Computed values

We ran MACE-MPA-0 (machine-learned potential) on orthorhombic B2MnV (Amm2, No. 38) and found that its cell volume per atom is 8.6 Å3/atom. When RuCoSi2Sb2 (R3m) is calculated with PBEsol, the cell volume per atom is 17.1 Å3/atom.